r²SCAN+U run on tetragonal Ba₂YFe₃O₈ in P4/mmm finished: Λ50 (r2SCAN+U phonon BTE, 300 K) = 17.4 nm, r2SCAN+U BTE 4ph share of heat-carrying phonon scattering at T = 300 K = 6.9 %
r²SCAN+U run on triclinic InMoO₃ in P-1 finished: Λ50 (r2SCAN+U phonon BTE, 300 K) = 29.7 nm, r2SCAN+U BTE 4ph share of heat-carrying phonon scattering at T = 300 K = 12.8 %